[HSE] rubidium rhenium oxide (RbReO4) (I41/a), (001) facet, 16.2 Å film: electron affinity (EA) = 2.74 eV